First-principles data

formula	space group	theory	enthalpy of formation [eV per atom]
Ni4Zn5Ga	C2/m	DFT-r2SCAN	-0.2